Calculated properties

stack of α-In2Se3-type In2S3 (fourfold side up), α-In2Se3-type In2S3 (fourfold side down) and α-In2Se3-type In2S3 (fourfold side up) (bottom to top) in AcBbA BcCaB CbAaC stacking, sites lettered from the bottom, anions in capitals; r2SCAN+rVV10 (remark: not checked against measurements); proportion of the conduction-band-edge state localised in layer 2 from the bottom 49 %; proportion of the conduction-band-edge state localised in layer 3 from the bottom 11 %
trilayer with MoSe$_{2}$ outer layers, a WSe$_{2}$ middle layer and an AbA BaB AbA arrangement, sites lettered from the bottom, anions in capitals, strained to a common lattice; r2SCAN+rVV10 (remark: not checked against measurements); proportion of the conduction-band-edge state localised in layer 2 from the bottom 0.00 %; proportion of the conduction-band-edge state localised in layer 3 from the bottom 50 %
a stack of MoS2, WS2 and WS2 (bottom to top) in AbA CaC AcA stacking, sites lettered from the bottom, anions in capitals, strained to a common lattice; HSE06 on r2SCAN+rVV10 geometries (remark: not checked against measurements); proportion of the conduction-band-edge state localised in layer 2 from the bottom 0.00 %; proportion of the conduction-band-edge state localised in layer 3 from the bottom 0.00 %
3-layer WS$_{2}$ slab with the stacking sequence AbA BcB CaC, sites lettered from the bottom, anions in capitals; HSE06 on r2SCAN+rVV10 geometries (remark: not checked against measurements); proportion of the conduction-band-edge state localised in layer 2 from the bottom 0.00 %; proportion of the conduction-band-edge state localised in layer 3 from the bottom 0.00 %
3-layer stack of InSe in AbbA BaaB AbbA stacking, sites lettered from the bottom, anions in capitals; rev-vdW-DF2 with spin-orbit coupling (remark: not checked against measurements); proportion of the conduction-band-edge state localised in layer 2 from the bottom 36 %; proportion of the conduction-band-edge state localised in layer 3 from the bottom 32 %
stack of α-In2Se3 (fourfold side down), α-In2Se3 (fourfold side up) and α-In2Se3 (fourfold side down) (bottom to top) in AbBcA BcAaB AbBcA stacking, sites lettered from the bottom, anions in capitals; r2SCAN+rVV10 (remark: not checked against measurements); proportion of the conduction-band-edge state localised in layer 2 from the bottom 45 %; proportion of the conduction-band-edge state localised in layer 3 from the bottom 40 %